Calculated properties

DFT-r2SCAN gives Si on Rh's site at the intrinsic stacking fault on (111) in Rh [Fm-3m] (remark: this method missed its lab check) a change in fault energy per 1% of sites, estimated for a dilute random solid solution of -9.4 mJ/m². DFT-r2SCAN gives an interstitial N2 in amorphous InGaZnO_x (In:Ga:Zn = 5:1:6) (at a site beside a void where it rests at charge 0 as an N2 molecule, with N bonded to no metal, and N bonded to Zn at 2.32 Å, Fermi level at the conduction band minimum, against N2 gas) (remark: a learned potential made the glass; not checked against measurements; without dispersion; one site in one model) an energy required to form the defect in charge state 0 of 1.18 eV. scalar-relativistic ωB97M-V predicts that an isolated neutral Ge–Ag atom pair (lowest electronic state found, relative to the separate atoms) (remark: not checked against measurements) has a potential energy of interaction with the atoms 2.2 Å apart of -1.320 eV. transition-state theory on optB88-vdW//r2SCAN+rVV10 (no better than guessing on published processes) gives the initial uptake of PCl3 with no inhibitor on bare Si(100), with buckled dimers (p(2×2)) versus amorphous Si3N4 with 4.3 NH2 and 4.3 NH per nm² (precursor at 10 Pa) (remark: r2SCAN+rVV10 missed its lab check on sticking probabilities; first steps on ideal surfaces, not a film's selectivity; one patch of a glass that a learned potential made; the slab has a lower form; this approach missed its lab check on selectivity; uptake on bare Si may be too high) a number of orders of magnitude by which the uptake rate on bare Si exceeds that on Si3N4 at 400 °C of 0.3, a number of orders of magnitude by which the uptake rate on bare Si exceeds that on Si3N4 at 500 °C of 0.7 and a number of orders of magnitude by which the uptake rate on bare Si exceeds that on Si3N4 at 600 °C of 1.0. r2SCAN+rVV10 predicts that HF adsorbed on hydroxylated MgO(111), with 13.1 bridging OH per nm² (coverage 1.09 per nm², intact) (remark: not checked against measurements; at best metastable, as a reacted form is lower in r2SCAN+rVV10) has an adsorption energy, defined as E(adsorbate/surface) − E(surface) − E(free adsorbate) of -0.88 eV. B2GP-PLYP-D3(BJ)//ωB97X-D3(BJ) predicts that the I + Br dissociation channel of the isolated IBr molecule (remark: not checked against measurements) has a BDE at 0 K of 1.65 eV. DD-r2SCAN predicts that vanadium substituting for silicon in alpha-quartz SiO2 [#154] (in its lowest form at each charge) (remark: the supercell may bias an open shell's anisotropy; not checked against measurements) has an algebraically smallest eigenvalue of Pij, the elastic dipole tensor, in the -1 charge state with EF at the valence-band edge (positive if the crystal expands) of 0.8 eV, a middle eigenvalue of the elastic dipole tensor, charge state -1, EF at the valence band maximum (positive for lattice expansion) of 2.8 eV and a highest elastic dipole principal value for the defect with charge -1, Fermi level at the top of the valence band (expansion positive) of 7.5 eV. rev-vdW-DF2 predicts that substitutional Sb at the Co site 3.0 Å below the Co/Si-terminated CoSi(100) surface (remark: this method missed its lab check on pure metals; the clean slab may be magnetic; run without spin, though it may be magnetic; metastable, as a structure with a displaced host atom lies over 1 eV lower) has a substitution energy of Sb for Co (Sb referenced to gas-phase SbH3 minus 3/2 H2, Co to ferromagnetic bulk Co) of 3.14 eV. RPBE//rev-vdW-DF2 gives the reaction Ti(CH3CH(CH2)CH3)I3* → Ti(CH3C(CH2)CH3)I3* + H* on Al-terminated γ-TiAl(110) (remark: further bonds break past the saddle) an activation energy from the adsorbed reactant of 1.34 eV. r2SCAN+rVV10 predicts that an O atom (bonded to C, and to 2 Mo of the surface) of intact adsorbed HCOOH on Mo(110) surface with a 1/2 ML (2×1) oxygen overlayer in threefold sites (coverage 0.89 per nm²) (remark: at best metastable, as a reacted form is lower) has a bonded O–C distance of 1.25 Å, a min. O-Mo bond length (to surface) of 2.20 Å, a longest O–Mo bond length to the surface of 2.36 Å and a vertical offset Δz from the highest non-H atom of the pre-adsorption surface of 0.8 Å. DFT-r2SCAN predicts that a Zn atom (bonded to 4 O; 3.46 Å from the defect) at an O vacancy holding one H (charge +1; as H on metal; the missing O was bonded to 1 Ga and 2 Zn; nearest metals Zn at 1.8 Å, Zn at 2.6 Å, Ga at 3.5 Å, Zn at 3.6 Å and Zn at 3.6 Å) in amorphous InGaZnO4 (remark: such values missed their lab check; a learned potential made the glass; includes a lasting rearrangement of the glass) has an electric quadrupole interaction constant C_Q(⁶⁷Zn) of -24.6 MHz and a ηQ of 0.89. r2SCAN ΔSCF predicts that a Ru atom (bonded to 1 O at 2.27 Å and 9 Ru at 2.58 to 2.77 Å; in the electrode's outer plane) in a stack of Ru(0001)/a-SiO2/Ru(0001) stack with 1.1 extra O atoms per nm² (remark: atoms' shifts narrowly missed their lab check; one small model of the interface) has a Ru 3d binding energy relative to gas-phase RuO4 (solid referenced to the Fermi level, gas to the vacuum level) of -15.45 eV and a Ru 3d CLS vs. mean BE inside the electrode of -0.32 eV.